Calculated properties

1. orthorhombic Sn2AuSb2 in Aea2, No. 41, (001) in-plane biaxial strain of +2%: r2SCAN (remark: doubtful: it relaxed to a cell whose proportions differ from the given one's by over 8%) calculated Eg 0.0 eV